{"compound": "interstitial O in amorphous InGaZnO4 (cooled at 270 K/ps)", "method": "HISS", "remark": "a learned potential made the glass; not checked against measurements, and a related check on crystals missed", "transition energy E(0/-2), standard deviation over sites [eV]": 0.19, "intersite standard deviation of the height of the (0/-2) level above the top of the valence band [eV]": 0.24}